DFT results

SevenNet-0 (machine-learned potential) run on ReKCl4F2 (#139) (remark: doubtful: the cell and its end members may not have kept one structure) finished: energy of mixing from KReF6 and KReCl6 in the Fm-3m structure = 4.164 meV/atom